First-principles data

We ran RPBE//rev-vdW-DF2 on the reaction Rh(EtCp)(cod)* → Rh(cyclo[CH2CH2CHCHCH2CHCHCH])(EtCp)* + H* on Rh(111) (cod: 1,5-cyclooctadiene) and found that its apparent activation energy relative to the gas-phase reactant is 1.19 eV.
When the reaction Al(CH3)3* → Al(CH3)2* + CH3* on Mo(110) precovered with 5.3 Br per nm² (1.12 nm² cell) is calculated with optB88-vdW//rev-vdW-DF2 (remark: the same calculation in rev-vdW-DF2 missed its lab check on clean surfaces' barriers; the layer rearranges into a higher form than its reference, and a lower one may exist), the apparent activation energy relative to the gas-phase reactant is -0.77 eV.
When SiI3N(C(CH3)(NCH(CH3)2))(CH(CH3)2)* → iPr-amd* + SiI3* on the Si-terminated NiSi2(111) surface (iPr-amd: N,N'-diisopropylacetamidinate) is calculated with r²SCAN+rVV10//rev-vdW-DF2 (remark: the same calculation in rev-vdW-DF2 missed its lab check), the apparent activation energy relative to the gas-phase reactant is 1.45 eV.
When the reaction Ni(PF3)4* → Ni(PF3)3* + PF3* on Al/Ni-terminated NiAl(110) precovered with 4.9 Al(CH3) per nm² (1.64 nm² cell) is calculated with r²SCAN+rVV10//rev-vdW-DF2 (remark: the same calculation in rev-vdW-DF2 missed its lab check on clean surfaces' barriers; any barrier to entering the layer is left out; only an estimate, as no saddle converged), the apparent activation energy relative to the gas-phase reactant is -0.07 eV.